compound; system; method; atomic-sphere magnetic moment of the H at t = 2.14 fs [μB]; atomic-sphere magnetic moment of the H at t = 4.96 fs [μB]; atomic-sphere magnetic moment of the H at t = 9.24 fs [μB]; atomic-sphere magnetic moment of the H at t = 15.34 fs [μB]
clean Si(100)-p(2×2) (buckled dimers) + 1.7 HBr/nm²; recoil ejection of H from the surface, 1.18 nm² slab at 0 K, H launched at 3.7 eV along the outward normal from 0.64 Å below the top atom, 1 bond to substrate Si, single run; r²SCAN molecular dynamics; 0.00; 0.00; 0.33; 0.36